Crystal  Space group  Case  measured  Theory  Remark  Result
ScGaN2  R-3m, rhombohedral  uniaxially strained by +0.75% along [0001]  -  PBE  -  CBM effective mass 0.51 m_e
In3GaO6  R3, rhombohedral  -  -  PBEsol  doubtful  hole effective mass m_h* harmonically averaged over directions 1.679 m_e
Hf2CoNi2Si4  Imm2, orthorhombic  at 10 GPa  -  PBE  -  lattice constant a 3.911 Å; lattice parameter b 6.776 Å; unit cell dimension c 9.416 Å; crystal density 8.594 g/cm³; average nearest-neighbor distance 2.376 Å; shortest Co nearest-neighbour distance 2.296 Å
MoO2  -  2D form, +4% in-plane biaxial strain  -  PBE  -  elastic strain energy 67.11 meV per atom; mean normal membrane stress (tension positive) 10.69 N/m
trigonal Te  -  +1% equibiaxial strain in (0001)  unstrained Te (hexagonal, P3121): a = 4.457, c = 5.927 Å; unstrained Te (trigonal, P3121): density = 6.2 g/cm³ (298 K)  PBE  -  lattice constant a 4.561 Å; unit cell dimension c 5.916 Å; crystal density 5.963 g/cm³; average nearest-neighbor distance 2.885 Å; shortest Te nearest-neighbour distance 2.885 Å; longest Te–neighbour distance in the first coordination sphere 2.885 Å
MnBi2Se4  -  sheet  -  RPBE  -  electron affinity 4.63 eV
HfRuPdSi2  I-4m2, tetragonal  -  -  PBEsol  -  ΔE_f -0.75 eV atom⁻¹
CdZnO2  P3m1, trigonal  +1.5% equibiaxial strain in (0001)  -  LDA  without LO-TO splitting  highest optical phonon frequency at Γ 564 cm-1
Ti3Mo3CN5  P3m1, trigonal  -  -  MACE-MPA-0 (machine-learned potential)  -  average volume per atom 10.0 Å³/atom
hcp Ti  -  +2.4% equibiaxial strain in (0001)  -  PBEsol  -  lowest zone-center optical phonon frequency (negative if imaginary) 134.9 cm-1
Nb2CN  Pmm2, orthorhombic  -1% equibiaxial strain in (100)  -  SevenNet-l3i5 (machine-learned potential)  -  elastic strain energy 3.869 meV per atom; half-trace of the in-plane stress tensor (compression negative) -5.450 GPa
SnSi4Ge5  I-4, tetragonal  -  -  PBEsol  -  hole effective mass m_h* harmonically averaged over directions 0.120 m_e